Calculated properties

| Compound | Space group | Functional | Remark | Formation energy [eV/atom] |
|---|---|---|---|---|
| tetragonal Ru5 Sc1 Zr4 | P4/mmm | vdW-DF-cx | doubtful: it includes the strain energy of another functional's geometry | -0.67 |